| Crystal | Theory | Remark | Thermochemical threshold energy at 0 K [eV] |
|---|---|---|---|
| the gas-phase dissociative electron attachment e⁻ + MoO2F2 → MoO2F + F⁻ | r²SCAN-D4//ωB97X-D3(BJ) | not checked against measurements | 2.51 |
| the gas-phase ion-pair formation e⁻ + ZrCl4(AsH3) → ZrCl4⁻ + AsH3⁺ + e⁻ | ωB97M-V//ωB97X-D3(BJ) | not checked against measurements | 8.30 |
| gas-phase dissociative electron attachment e⁻ + InMe2(O2CH) → InMe2 + O2CH⁻ | PBE0-D3(BJ)//ωB97X-D3(BJ) | not checked against measurements | 1.13 |
| the gas-phase dissociative ionization e⁻ + CoCp(CO)(NH3) → Co(CO)(NH3) + Cp⁺ + 2 e⁻ | r²SCAN-D4//ωB97X-D3(BJ) | not checked against measurements; the double hybrid and the other functionals disagree; a ground state's spin is unsure | 10.90 |